Simulation summary

Calculations on tetragonal In2 S4 Te1 (space group I4/m) with r2SCAN+rVV10 yield an In–S nearest-neighbor distance of 2.50 angstrom and a Te–S nearest-neighbor distance of 2.70 angstrom.
Calculations on monoclinic Co1 Cs1 F3 (space group C2/m) with r2SCAN+U yield a Co–F nearest-neighbor distance of 2.04 angstrom and a Cs–F nearest-neighbor distance of 3.10 angstrom.
With r2SCAN+rVV10, we obtain for Th3P4-type Th<sub>3</sub>As<sub>4</sub> a Th–As nearest-neighbor distance of 3.02 angstrom.
With r²SCAN, we obtain for cubic Mg4 P6 Rh7 (space group Im-3m) a Rh–P nearest-neighbor distance of 2.42 angstrom and a Mg–Rh nearest-neighbor distance of 2.78 angstrom.